| Compound | Symmetry | System | Theory | Remark | Result |
|---|---|---|---|---|---|
| Ba2SrHf3O9 | #123 | - | GGA-PBE | doubtful | hole effective mass mh* harmonically averaged over directions 1.253 m_0 |
| ScInN2 | Fd-3m | - | PBE0+D3(BJ)-ATM | - | calculated band gap 3.39 eV |
| Zn2Ge2AsP3 | #5 | P = 1.5 GPa | GGA-PBE | doubtful | average electron effective mass 0.23 m_0 |
| TaWMoS6 | #156 | -1.5% (0001) biaxial strain | rVV10 | - | atomic volume 18.5 Å³/atom |